| crystal | symmetry | case | theory | remark | result | measured |
|---|---|---|---|---|---|---|
| LaHI$_{2}$ | - | nanosheet | HSE06 hybrid DFT | - | computed widest gap near the Fermi level 4.236 eV; computed gap between filled and empty levels 4.236 eV | - |
| Sr$_{3}$YRhO$_{6}$ | R$\bar{3}$c | gadolinium-for-yttrium substitution, 1 of 4 replaced | HSE06 hybrid DFT | - | computed widest gap near the Fermi level 4.070 eV; computed gap between filled and empty levels 4.070 eV; net spin moment of the cell 7 μB; largest spin moment on one atom 6.928 μB | - |
| Ga$_{4}$Al$_{3}$P$_{4}$As$_{3}$ | R3m | zinc-for-aluminum substitution (site 3 of 3), 1 of 9 replaced | HSE06 hybrid DFT | - | computed widest gap near the Fermi level 1.676 eV; computed gap between filled and empty levels 0.000 eV | - |
| Rb2MgCdF6 | Fm-3m | neutral F interstitial, 30-atom cell | DD-RSH-CAM | doubtful | computed widest gap near the Fermi level 8.205 eV | - |
| AgHg2GaS4 | I-42m | Cu substituting for Ag, 1 in 4 | HSE06 hybrid DFT | - | computed widest gap near the Fermi level 1.167 eV; computed gap between filled and empty levels 1.167 eV | - |
| Cd$_{5}$ZnS$_{4}$Te$_{2}$ | P3m1 | neutral vacancy on the sulfur sublattice (site 1 of 4), cell size N$_{atoms}$ = 36 | HSE06 hybrid DFT | - | computed widest gap near the Fermi level 0.850 eV; computed gap between filled and empty levels 0.850 eV | - |
| Cs$_{2}$AsTe$_{3}$ | P2$_{1}$/c | neutral vacancy on the cesium sublattice (7-fold site), cell size N$_{atoms}$ = 24 | r2SCAN meta-GGA | - | computed widest gap near the Fermi level 0.941 eV; computed gap between filled and empty levels 0.000 eV | - |
| Sr$_{2}$Sc$_{2}$O$_{5}$ | C2/m | neutral oxygen interstitial, cell size N$_{atoms}$ = 36 | HSE06 hybrid DFT | - | computed widest gap near the Fermi level 5.523 eV; computed gap between filled and empty levels 5.523 eV | - |
| Al4GaInAs6 | #156 | neutral gallium vacancy, 48-atom simulation cell | HSE06 hybrid DFT | doubtful: the moment doesn't fit the electron count, so bands are partly filled on this k-mesh | computed widest gap near the Fermi level 0.716 eV; computed gap between filled and empty levels 0.000 eV; net spin moment of the cell 2 μB; largest spin moment on one atom 0.316 μB | - |
| CdIn2S2Se2 | C2 | neutral In vacancy (site 1 of 2), 35-atom cell | r2SCANh | - | computed widest gap near the Fermi level 0.551 eV; computed gap between filled and empty levels 0.000 eV; net spin moment of the cell 1 μB; largest spin moment on one atom 0.191 μB | undoped CdIn2S2Se2 (phase not stated): band gap = 1.95 eV (298 K) |
| Ag2ClBr | I-42d | - | GFN1-xTB (tight binding) | - | computed widest gap near the Fermi level 2.639 eV; computed gap between filled and empty levels 2.639 eV | - |
| Al4P3As | Amm2 | - | GW (G0W0 from r2SCAN) | - | computed widest gap near the Fermi level 2.189 eV; computed gap between filled and empty levels 2.189 eV | - |